Computed values

* Al8SbAs7 in F-43m, interstitial Mg, an ordered alloy: r2SCAN meta-GGA (remark: the guest may have taken a host atom's site) distance from the Mg atom to its nearest neighbour, As (charge 0) 2.46 Å